First-principles data

We ran AM05 on a Ca2AsI(11-20) slab [#166] (film thickness 8.7 Å) and found that its E_vac − E_VBM is 3.6 eV.
We ran GGA-PBEsol on the (101) surface of α-cristobalite SiO2 [P41212] (12.3 Å film) and found that its E_vac − E_VBM is 8.3 eV. In experiments on SiO2 (amorphous), the ionisation energy is 9.4 eV.